formula, symmetry, system, theory, remark, "uniaxial stress, positive in tension [GPa]"
Ga6S3Se2Te, "P3m1, trigonal", +1% uniaxial deformation along [1-100], BEEF-vdW, -, 0.750
GaNiSc, "P-62m, hexagonal", "under uniaxial strain of +3% in the [1-100] direction, other dimensions fixed", DFT (r2SCAN), -, 5.020
Ni4PtRh5, "P3m1, trigonal", -2.4% uniaxial deformation along [0001], hybrid DFT (HSE06), doubtful, -6.602
antiperovskite AlNTi3, -, +3.6% uniaxial deformation along [001], DFT-PBEsol, -, 3.419
KNbS3, "Amm2, orthorhombic", -3.6% uniaxial deformation along [001], DFT-PBEsol, -, -1.228
Sc2GaF9, P-3m1, "-3.6% uniaxial strain along [0001], other dimensions held", DFT (r2SCAN), -, -5.206
C6H11NO2, "P-1, triclinic", "under uniaxial strain of +1.5% in the [010] direction, other dimensions fixed", PET-MAD-S 1.6+D3(BJ) (machine-learned potential), doubtful: a label or description may not fit the structure that was computed, 0.294
KLiO2Zn, "C2/m, monoclinic", "under uniaxial strain of +3.6% in the [001] direction, other dimensions fixed", DFT-PBEsol, -, 3.937